Computed values

[HSE06@PBE] AuBr [P42/ncm]: calculated electronic band gap = 2.5 eV
[mBJ] MgSnZn2O4 [P1]: calculated electronic band gap = 2.0 eV